DFT results

At the RPBE level, Cu self-diffusion along the Σ3 (111)[1-10] symmetric tilt grain boundary in fcc Cu (remark: the same calculation in r2SCAN missed its lab check) shows a diffusion activation energy along [1-10], including any defect formation of 1.66 eV, a diffusion activation energy along [11-2], including any defect formation of 1.66 eV and a minimum activation energy over directions, referenced to bulk diffusion of -0.03 eV. According to RPBE, W self-diffusion along the Σ5 (310)[001] symmetric tilt grain boundary in bcc W (remark: the same calculation in r2SCAN missed its lab check) has a diffusion activation energy along [001], including any defect formation of 3.10 eV, a diffusion activation energy along [1-30], including any defect formation of 3.70 eV and a minimum activation energy over directions, referenced to bulk diffusion of -1.78 eV. At the PBEsol level, O diffusion along the Σ13 (510)[001] symmetric tilt grain boundary in bcc Mo (remark: the same calculation in r2SCAN missed its lab check) shows a diffusion activation energy along [001], including any defect formation of 0.60 eV and a diffusion activation energy along [1-50], including any defect formation of 2.41 eV. According to RPBE, C diffusion along the Σ5 (210)[001] symmetric tilt grain boundary in fcc Rh (remark: the same calculation in r2SCAN missed its lab check) has a diffusion activation energy along [001], including any defect formation of 1.08 eV, a diffusion activation energy along [1-20], including any defect formation of 1.35 eV, a minimum activation energy over directions, referenced to bulk diffusion of -0.46 eV and a ΔQ + E_seg for the direction of lowest activation energy, with ΔQ = Q_gb − Q_bulk of -1.34 eV. According to PBEsol, self-diffusion along the Σ9 (114)[1-10] symmetric tilt GB in fcc Al (remark: the same calculation in r2SCAN missed its lab check) has a diffusion activation energy along [1-10], including any defect formation of 0.55 eV, a diffusion activation energy along [22-1], including any defect formation of 1.21 eV and a minimum activation energy over directions, referenced to bulk diffusion of -0.84 eV. At the r2SCAN level, intergranular diffusion of Ge along the Σ9 (221)[1-10] symmetric tilt boundary in fcc Au (remark: this method missed its lab check) shows a diffusion activation energy along [1-10], including any defect formation of 0.49 eV and a diffusion activation energy along [11-4], including any defect formation of 0.64 eV. At the RPBE level, N transport along the (11-21)/[1-100] symmetric tilt grain boundary in hexagonal close-packed Ru (remark: the same calculation in r2SCAN missed its lab check) shows a diffusion activation energy along [1-100], including any defect formation of 0.83 eV, a diffusion activation energy along [11-2-6], including any defect formation of 0.83 eV, a minimum activation energy over directions, referenced to bulk diffusion of -0.05 eV and a ΔQ + E_seg for the direction of lowest activation energy, with ΔQ = Q_gb − Q_bulk of -0.57 eV. At the r2SCAN level, intergranular diffusion of S along the Σ9 (221)[1-10] symmetric tilt boundary in fcc Ag (remark: this method missed its lab check) shows a diffusion activation energy along [1-10], including any defect formation of 0.54 eV and a diffusion activation energy along [11-4], including any defect formation of 0.92 eV. At the RPBE level, Ta self-diffusion in bulk bcc Ta (remark: the same calculation in r2SCAN missed its lab check) shows a diffusion activation energy Q, including any defect formation of 3.58 eV.